Calculated properties

rhombohedral ordered Mg0.5Zn0.5O [R-3m], +3.6% shear deformation between [11-20] and [1-100] by PBE => harmonic mean of the directional hole effective masses 1.166 m₀, strain energy 3.767 meV per atom, τ 3.390 GPa
trigonal LaGdO3 [P3m1] by HSE03 => maximum local spin moment 6.847 μB
IrCu2 [P-3m1] by CHGNet 0.3.0 (machine-learned potential) => volume 13 Å^3/atom
calcite-type SrCO3 [R-3c] by HSE06@PBE => calculated band gap 6.6 eV
tetragonal rutile VO2 by LDA (VWN) => net magnetic moment μ 0.3 μ_B/atom
trigonal NbMoS4 [P-3m1], +1.6% (0001) biaxial strain, out-of-plane dimension fixed by PBE+D3(BJ) (remark: doubtful: the average over energy may be far from the value at the Fermi level itself, and can even change the other way) => D(E) averaged from about 0.4 eV below to about 0.4 eV above EF 0.356 states/eV per atom
orthorhombic Co2RuSi6 [Immm] by MACE-MPA-0 (machine-learned potential) (remark: doubtful: it relaxed to a cell whose proportions differ from the given one's by over 8%) => bulk modulus B 156 GPa
Sc3AlN4 [C2/m], +6.75% shear strain between [100] and [010] by r²SCAN => calculated band gap 0.6 eV
β-brass (CuZn) [Pm-3m] by PBE+D3(BJ) => D(E) averaged from about 0.2 eV below to about 0.2 eV above EF 0.244 states/eV per atom, average vF 13.52 10⁵ m/s
cubic LiOsCa2O6 [Fm-3m] by WC => E_f -2.2 eV/atom
tetragonal Ba2ZrTiO6 [P4/mmm], +3% [110] uniaxial strain by PBE => calculated minimum direct band gap 2.340 eV
rhombohedral ordered In0.75Al0.25Sb [R3m] by PBEsol => ρ 5.354 g/cm^3, average nearest-neighbor distance 2.762 angstrom, lattice parameter a 4.551 angstrom, lattice constant c 44.52 angstrom, average of the 4 shortest interatomic distances from the Sb site 2.786 angstrom
tetragonal Cu10Hg2Sb4S13 [I-42m], ε_biax = +2% in the (001) plane by LDA => calculated minimum direct band gap 0.400 eV
monoclinic La4Y2O9 [C2/m], ε_biax = +2% in the (001) plane by PBE => strain energy 2.822 meV per atom, ⟨σ∥⟩ (tension positive) 1.424 GPa
RuNbO4 [Cmmm] by SevenNet-l3i5 (machine-learned potential) => volume 11 Å^3/atom
Sc2InAlO6 [R3], R3 order with 100% unlike pairs by SevenNet-l3i5 (machine-learned potential) => energy difference ΔE with respect to the R3 arrangement having 46% dissimilar-atom pairs 1.254 meV per atom
InGaAl2Sb4 [Pmm2] by PBEsol => bulk modulus B 51 GPa
monoclinic ordered Mg0.25Zn0.75O [Cc], ε_biax = -1% in the (001) plane by LDA => harmonic mean of the directional hole effective masses 0.708 m₀, strain energy 1.083 meV per atom, ⟨σ∥⟩ (tension positive) -1.520 GPa
monoclinic AsPN2Cl4 [Cm], +4.5% [010] uniaxial strain by r2SCAN+D4 => calculated band gap 3.3 eV
orthorhombic Hf2Ni3Si4 [Cmce], ε_biax = +3% in the (001) plane by r²SCAN => volume 14 Å^3/atom
rhombohedral GaLuO3 [R32] by PBE => lowest optical phonon frequency at Γ (imaginary shown as negative) 114.1 cm-1
monoclinic ordered Ta0.75Nb0.25C [C2/m], +1% [001] uniaxial strain by r²SCAN => D(E) averaged from about 0.2 eV below to about 0.2 eV above EF 0.322 states/eV per atom, strain energy 1.680 meV per atom, uniaxial tensile stress (negative in compression) 4.929 GPa
trigonal Zr2MoN3 [P-3m1] by LDA => D(E) averaged from about 0.2 eV below to about 0.2 eV above EF 0.512 states/eV per atom
gamma-TiH [P42/mmc], ε_biax = +1.5% in the (001) plane by PBE => out-of-plane strain normal to (001) -1.331 %